First-principles data

an AuNbRu(100) slab [Cmcm] (9.2 Å film) was studied in MS-B86bl (remark: doubtful: it includes the strain energy of another functional's geometry), where its surface energy per unit area equals 2.18 J/m2.
Br2Cl2FrK2Rb [P2/m] was studied in r²SCAN, where its mean bond length at the Cl site for 6-fold coordination equals 3.383 Å and its mean bond length at the Br site for 6-fold coordination equals 3.381 Å.
A Sc atom occupying a Sr lattice site (site 3 of 4) in Ca3Sr7 [C2/m] (14.3% Sc) was studied in r²SCAN+SOC, where its density of states within about 0.4 eV of the Fermi energy equals 1.373 states/eV per atom.
ZrIrGe [Pnma] was studied in GGA-PBEsol, where its volume per atom equals 16.5 Å³ per atom.
a Ba4Mg5Y(110) slab [P4/mmm] (11.6 Å film) was studied in optB88-vdW, where its E_vac − EF equals 1.30 eV.
AgCl6InK [C2] was studied in r²SCAN+SOC (remark: doubtful: it includes the strain energy of another functional's geometry), where its formation energy from the elements equals -1.29 eV atom⁻¹.
an Al3MgRu2(110) slab [P4/mmm] (8.7 Å film) was studied in HSE, where its E_vac − EF equals 4.42 eV.
Within HSE, a CuFePt(100) slab [Imm2] (5.4 Å film) (remark: doubtful: it includes the strain energy of another functional's geometry) is found to have a surface energy per unit area of 1.85 J/m2.
MnTa2W [Fm-3m] was studied in GAM, where its Poisson's ratio (Hill) equals 0.285.
Within HSE, Ca2MgMoO6 [Fm-3m] is found to have a volume per atom of 11.7 Å³ per atom.
Within r²SCAN+rVV10, an AsCoTe(001) slab [P213] (14.8 Å film) is found to have an ionization energy of 5.03 eV.
A neutral missing O atom (site 1 of 2) in O5Sr2Ti2 [P4/mmm] (36-atom cell, from the pure elements) was studied in SOGGA11 (remark: doubtful: it includes the strain energy of another functional's geometry), where its defect formation energy equals 4.33 eV.
Within DFT-LDA, Bi4SeTe5 [P2/m] is found to have a volume per atom of 31.6 Å³ per atom.
Within r²SCAN+D3(BJ)-ATM, neutral Pt on the S site in PtSTe [C2/m] (36-atom cell, from the pure elements) (remark: doubtful: it includes the strain energy of another functional's geometry) is found to have a defect formation energy of 0.62 eV.
Within MGGAC, a Fe2NbTi3(110) slab [P4/mmm] (4.1 Å film) is found to have an E_vac − EF of 4.18 eV.
Within HSE, a Cu2O3(110) slab [Fdd2] (14.9 Å film) is found to have an electron affinity (EA) of 7.34 eV.
A Br atom occupying a S lattice site (site 3 of 3) in AlLa3S7Ti [P63] (1 in 14) was studied in HSE (remark: doubtful: the cells may be in different spin or electronic states, so their differences needn't come from the stated change), where its energy of substitution equals 0.69 eV.
Within Stillinger-Weber (force field), Cd2STe [Cm] is found to have a volume per atom of 29.1 Å³ per atom.
Within GGA-PBEsol, an Ag atom occupying a Pd lattice site (site 3 of 4) in In2NiPd9 [P4/mmm] (1 in 18) is found to have an energy of substitution of 0.35 eV.
Within GGA-PBEsol, a Bi atom occupying a Hf lattice site in CaHfLa2O6 [R3] (1 in 4) is found to have a total magnetic moment per cell of 1 Bohr magnetons and a largest local spin magnetic moment μ_spin of 0.156 Bohr magnetons.
Within r²SCAN, Cs2F4O2Te [C2/m] is found to have a length of lattice vector a of 10.97 Å, a lattice parameter b of 6.293 Å and a c-axis length of 5.062 Å.
Within HSE, a neutral missing Cs atom (next to 2 H) in Cs4HITe [I4mm] (35-atom cell) (remark: doubtful: the k-mesh, or the interpolation on it, may be too coarse) is found to have a calculated maximum gap around the Fermi energy of 2.667 eV.
Within DFT-LDA, a neutral Mn interstitial in MnSi2Zr6 [P31m] (27-atom cell, from the pure elements) (remark: doubtful: it includes the strain energy of another functional's geometry) is found to have a defect formation energy of 1.36 eV.
Within GGA-PBEsol, Al7La3Mg2 [R-3m] is found to have a density of states within about 0.4 eV of the Fermi energy of 0.449 states/eV per atom.
Within DFT-LDA, TiMo2Si5Ge [C2] (remark: doubtful: it includes the strain energy of another functional's geometry) is found to have a mixing energy relative to TiMo2Ge6 and TiMo2Si6 in the C222 structure of 12.74 meV per atom.
Ga2Pt2Zn [P-3m1] was studied in HISS, where its density of states within about 0.4 eV of the Fermi energy equals 0.239 states/eV per atom, its VRH shear modulus G equals 55.68 GPa, its E_VRH equals 149.5 GPa, its c11 equals 220.8 GPa, its c12 equals 104.3 GPa and its c13 equals 126.0 GPa.
A neutral Te-on-Sn antisite (site 3 of 3) in ZrSn3S7Te [P3m1] (36-atom cell) was studied in r²SCAN+D3(BJ), where its average displacement of first-nearest-neighbor atoms away from the defect site equals 0.087 Å and its greatest distance moved by any host atom equals 0.089 Å.
Within GGA-PBEsol, a neutral missing Ag atom in AgCu5Pd2 [I4/mmm] (32-atom cell) is found to have a density of states within about 0.4 eV of the Fermi energy of 0.389 states/eV per atom.
An As atom occupying an O lattice site (site 1 of 4) in Ba2MgO3 [C2/c] (1 in 12) was studied in r²SCAN, where its length of lattice vector a equals 6.126 Å, its lattice parameter b equals 11.35 Å, its c-axis length equals 13.37 Å, its avg. dopant–NN distance (2 neighbors) equals 2.518 Å and its per-atom volume change ΔV/V0 equals 9.146 %.
Within HSE, Mo3Se8Ta [Pm] (remark: doubtful: it includes the strain energy of another functional's geometry) is found to have a formation energy from the elements of -0.78 eV atom⁻¹.
Within HSE, a neutral Sr vacancy (site 1 of 4) in Sr4Ti4O11 [Pmm2] (38-atom cell, from the pure elements) (remark: doubtful: it includes the strain energy of another functional's geometry) is found to have a defect formation energy of 2.49 eV.
A Zr atom occupying a Ta lattice site (site 2 of 3) in C4Nb3Ta3W2 [P3m1] (1 in 12) was studied in r²SCAN+SOC, where its density of states within about 0.4 eV of the Fermi energy equals 0.354 states/eV per atom.